LAK with a full core hole on r²SCAN geometries gives an O atom (neighbours Ga at 1.86 Å (which has 4 O), Ga at 2.02 Å (5 O), In at 2.24 Å (6 O), In at 2.37 Å (5 O); 3.37 Å from the defect) at an O vacancy (charge 0; the missing O was bonded to 2 Ga and 1 Zn; nearest metals Zn at 1.5 Å, Ga at 1.5 Å, Ga at 2.6 Å, In at 3.3 Å and In at 3.8 Å) in amorphous InGaZnO4 of low density (5.24 g/cm³) (1 eV broadening, energy scale calibrated to ZnO's measured peak) (remark: such values missed their lab check; a learned potential made the glass; includes a lasting rearrangement of the glass) an onset of the O K-edge absorption (where the cross-section reaches 0.25 Mb) of 532.10 eV, a centroid of the O K-edge absorption (over 528 to 548 eV) of 538.70 eV, a peak energy of the O K-edge absorption (1st of 3 peaks) of 533.6 eV, a peak energy of the O K-edge absorption (2nd of 3 peaks) of 536.9 eV and a peak energy of the O K-edge absorption (3rd of 3 peaks) of 541.1 eV. LAK with a full core hole on r²SCAN geometries gives an O atom (neighbours Zn at 1.93 Å (which has 4 O), Zn at 2.02 Å (4 O), Zn at 2.06 Å (4 O), In at 2.14 Å (5 O)) in a-InZnO (In:Zn = 2:1) (sample 8, generated by quenching, no defect introduced, smeared by 1 eV, energy axis anchored to the peak position measured for ZnO) (remark: such values missed their lab check; a learned potential made the glass) an onset of the O K-edge absorption (where the cross-section reaches 0.25 Mb) of 532.12 eV, a centroid of the O K-edge absorption (over 528 to 548 eV) of 538.33 eV, a peak energy of the O K-edge absorption (1st of 2 peaks) of 534.2 eV and a peak energy of the O K-edge absorption (2nd of 2 peaks) of 545.5 eV. r²SCAN with a full core hole predicts that an O atom (neighbours Ga at 1.93 Å (which has 4 O), In at 2.11 Å (5 O), In at 2.28 Å (6 O), In at 2.44 Å (6 O)) in a-InGaO (In:Ga = 2:1) (sample 6, generated by quenching, no defect introduced, smeared by 1 eV, energy axis anchored to the peak position measured for ZnO) (remark: such values missed their lab check; a learned potential made the glass) has an onset of the O K-edge absorption (where the cross-section reaches 0.25 Mb) of 532.04 eV, a centroid of the O K-edge absorption (over 528 to 548 eV) of 538.40 eV, a peak energy of the O K-edge absorption (1st of 2 peaks) of 533.6 eV and a peak energy of the O K-edge absorption (2nd of 2 peaks) of 539.3 eV. r²SCAN with half a core hole gives an O atom (neighbours Ga at 1.80 Å (which has 4 O), Ga at 1.88 Å (4 O), In at 2.13 Å (5 O); 1.42 Å from the defect) at an O vacancy (charge +2; the missing O was bonded to 1 In and 2 Ga; nearest metals Ga at 1.7 Å, Ga at 1.9 Å, In at 2.2 Å, In at 3.2 Å and Ga at 3.5 Å) in a-InGaO (In:Ga = 1:2) (1 eV line broadening, absolute energy scale set by the measured peak of ZnO) (remark: such values missed their lab check; a learned potential made the glass) an onset of the O K-edge absorption (where the cross-section reaches 0.25 Mb) of 532.37 eV, a centroid of the O K-edge absorption (over 528 to 548 eV) of 539.19 eV, a peak energy of the O K-edge absorption (1st of 2 peaks) of 534.7 eV and a peak energy of the O K-edge absorption (2nd of 2 peaks) of 539.6 eV. LAK with a full core hole on r²SCAN geometries predicts that an O atom (neighbours Ga at 1.82 Å (which has 4 O), Ga at 1.95 Å (5 O), Ga at 1.98 Å (5 O)) in amorphous multicomponent oxide with In, Ga and Zn cations in a mole ratio of 1:2:1 (sample 8, generated by quenching, no defect introduced, smeared by 1 eV, energy axis anchored to the peak position measured for ZnO) (remark: such values missed their lab check; a learned potential made the glass) has an onset of the O K-edge absorption (where the cross-section reaches 0.25 Mb) of 532.61 eV, a centroid of the O K-edge absorption (over 528 to 548 eV) of 538.85 eV, a peak energy of the O K-edge absorption (1st of 3 peaks) of 534.8 eV, a peak energy of the O K-edge absorption (2nd of 3 peaks) of 538.5 eV and a peak energy of the O K-edge absorption (3rd of 3 peaks) of 544.6 eV. LAK with a full core hole on r²SCAN geometries predicts that an O atom (neighbours Ga at 1.78 Å (which has 4 O), Zn at 1.91 Å (5 O), Zn at 2.02 Å (5 O)) in amorphous In-Ga-Zn oxide (In:Ga:Zn = 1:4:1) (defect-free, quenched sample 5, 1 eV broadening, energy scale calibrated to ZnO's measured peak) (remark: such values missed their lab check; a learned potential made the glass) has an onset of the O K-edge absorption (where the cross-section reaches 0.25 Mb) of 531.96 eV, a centroid of the O K-edge absorption (over 528 to 548 eV) of 538.73 eV, a peak energy of the O K-edge absorption (1st of 3 peaks) of 534.6 eV, a peak energy of the O K-edge absorption (2nd of 3 peaks) of 540.8 eV and a peak energy of the O K-edge absorption (3rd of 3 peaks) of 547.1 eV.